Crystal	Space group	System	Functional	Remark	Result
YZn3N3	P6_3/mmc	point defect Zr_Y, chemical potentials set by the host's decomposition products	r2SCAN with HSE06 band edges	-	ΔHf (EF = E_VBM + Eg/2) 0.33 eV
Bi0.75Sb0.25O2	C2/c	substitutionally disordered alloy	DFT-HSE06	-	bandgap calculated with spin–orbit coupling (SOC) 2.04 eV
C7H9Cl4Hg2NO	P-1	(010) surface, ending in H (out of CNH2) over H, C (out of 3 C), half a plane of C, H, H, CH, half a plane of C, 2 C (out of 3 C), H, CNH (out of CNH2) and O, from the bulk band edges	DFT-HSE06	-	ionisation energy 5.80 eV
lanthanum fluoride selenide (LaSeF)	P6_3/mmc	(10-11) surface plane, a half layer of Se termination above F	DFT-r2SCAN	-	Δz of surface Se (positive away from the slab center) -0.19 angstrom
hafnium pentatelluride (HfTe5)	Cmcm	dilute solid solution of zirconium	r2SCAN+rVV10	it replaces Hf; with a chemical potential of -3.02 eV for the replaced atom	solution energy referenced to the solute's elemental chemical potential -3.43 eV
Y2MgSi2	P4/mbm	(1 0 0) surface plane, a half layer of Mg termination above Si	DFT-r2SCAN	-	half the trace of the surface stress tensor (tensile positive) 0.7 N/m
NaHSeO4	P21/c	(011) surface, ending in O over O and O, from the bulk band edges	DFT-HSE06	-	ionisation energy 9.12 eV
Ag2GaAlO4	P-3m1	point defect Mg_Al	r2SCAN with HSE06 band edges	further charges may be stable	number of unpaired electrons (q = 0) 1; number of unpaired electrons (q = -1) 0.00